DFT results

| Crystal | Case | Functional | Remark | Smallest-magnitude principal value of the ²⁷Al hyperfine tensor [MHz] | Principal ²⁷Al hyperfine coupling of second-largest magnitude [MHz] | ²⁷Al principal hyperfine constant Aii (largest in magnitude) [MHz] |
|---|---|---|---|---|---|---|
| sapphire (Al2O3) | Mg-for-Al substitution complexed with a C-for-O substitution, charge 0, spin 1/2, about C1 symmetry, nucleus: Al with 5 O at 1.87 to 1.98 Å and 1 C at 1.94 Å, 1.94 Å from the atom with the most spin | HSE | the isotropic part lacks core polarization | -37.3 | -37.9 | -39.0 |
| AlN | Hf-for-Al substitution complexed with a Be-for-Al substitution, charge -1, spin 1/2, about C1 symmetry, nucleus: Al with 4 N at 1.87 to 1.90 Å, 5.41 Å from the atom with the most spin | HSE | the isotropic part lacks core polarization | 19.0 | 19.1 | 21.8 |